compound	symmetry	case	functional	remark	result
AcHf$_{2}$N$_{3}$	#164	-	r²SCAN	-	shear modulus G 142 GPa; elastic modulus (E) 341 GPa
Ru$_{5}$CuAl$_{6}$	#71	-	RPBE	-	DFT-RPBE adsorption energy E$_{ads}$ of H -0.56 eV
ordered Mg$_{0.8}$Cd$_{0.2}$Te	#156	Y incorporated on the Cd sublattice ($\mathrm{Y_{Cd}}$)	r2SCAN+rVV10, against HSE06's band edges	-	donor ionization energy ΔE$_{D}$ from the conduction band edge 0.20 eV; defect acceptor level above the valence band edge 2.30 eV; deepest defect level measured from the nearest band edge 0.20 eV
NbIrSi (210) surface	#62	-	r²SCAN	-	work function φ 4.71 eV
Sr$_{2}$Te	#166	-	vdW-DF3-opt2	-	mean atomic volume 43.8 Å^3/atom
MgHgZn$_{2}$S$_{4}$	#121	Ni interstitial ($\mathrm{Ni_{i}}$)	the study of a defect (r2SCAN, against HSE06's band edges)	-	E$_{form}$ (mid-gap Fermi level, growth conditions favoring the defect) 1.65 eV; interstitial formation energy at mid-gap (elemental reference) 1.16 eV
CuCd2InS4	I-42m	-	HSE	-	computed E$_{g}$ 1.47 eV
Ca$_{3}$GeBr$_{2}$	#71	-	an optimally tuned hybrid (PBE-based, with a spin-orbit correction)	-	computed smallest vertical gap minus fundamental gap at the optimally tuned hybrid level 0.00 eV
Ge$_{3}$Te$_{2}$Se (10$\bar{1}$3) surface	#164	-	r2SCAN+rVV10	perhaps lowered by a distortion	surface energy per unit area 0.35 J/m²
CsTlO$_{2}$ (11$\bar{2}$2) surface	#194	-	r²SCAN	-	surface energy per unit area 0.29 J/m²
HoZrPt$_{6}$	#225	-	r²SCAN	4f moments left out	magnetic moment 0.00 Bohr magnetons per atom
β-beryllium oxide (100) surface	-	-	r²SCAN	-	surface energy per unit area 1.03 J/m²
Ag$_{3}$InGa$_{2}$Te$_{6}$ (110) surface	#82	-	r2SCAN+rVV10	-	electron affinity (semilocal DFT) 4.28 eV; ionization energy (IE) calculated with a semilocal XC functional 5.13 eV
Zr$_{2}$Ni$_{3}$Ga$_{5}$	#36	-	r²SCAN	-	magnetic moment 0.00 Bohr magnetons per atom
CaAu$_{10}$Zn$_{2}$	#69	neutral Zn-site vacancy ($\mathrm{V_{Zn}}$)	r²SCAN	-	change in total supercell magnetisation on introducing a vacancy 0.00 μB
Al$_{2}$Te$_{2}$Se	#44	-	r²SCAN	-	formation energy from the elements -0.69 eV per atom
Ni$_{2}$NbSn (331) surface	#225	spin-paired calculation	r²SCAN	-	surface energy per unit area 1.51 J/m²
V$_{2}$Rh$_{5}$Ge (113) surface	#123	-	r²SCAN	-	surface energy per unit area 2.16 J/m²
Na$_{2}$Ca$_{3}$Cl$_{8}$	#166	-	r²SCAN	-	ρ 2.03 g/cm^3; formation energy ΔE$_{cp}$ relative to the most competing phases 18 meV/atom; atomization energy per atom 3.97 eV per atom
Mn5Co6Si	Immm	-	r²SCAN	-	maximum magnetic moment on an individual atom 3.08 μB; magnetisation μ$_{0M}$ 1.81 T; magnitude of the spin polarization at the Fermi level 100 %; energetic preference for ferromagnetism over the lowest-lying alternative ordering 61 meV per magnetic atom
Sr3Al2O6	R-3c	-	r²SCAN	-	ρ 4.06 g/cm^3; formation energy ΔE$_{cp}$ relative to the most competing phases 18 meV/atom; atomization energy per atom 5.89 eV per atom
Nb$_{3}$SiTe$_{6}$	#62	-	r2SCAN+D4	-	formation energy from the elements -0.57 eV per atom
La$_{16}$MgPd$_{15}$Sb$_{32}$	#121	-	r2SCAN+rVV10	-	ρ 7.82 g/cm^3; formation energy ΔE$_{cp}$ relative to the most competing phases 12 meV/atom; atomization energy per atom 4.52 eV per atom; total DOS at the Fermi energy 0.62 per eV per atom
BaCo$_{2}$Ge$_{2}$	#139	-	r²SCAN	-	maximum magnetic moment on an individual atom 1.30 μB; magnetisation μ$_{0M}$ 0.00 T; magnitude of the spin polarization at the Fermi level 0.00 %; energetic preference for ferromagnetism over the lowest-lying alternative ordering -26 meV per magnetic atom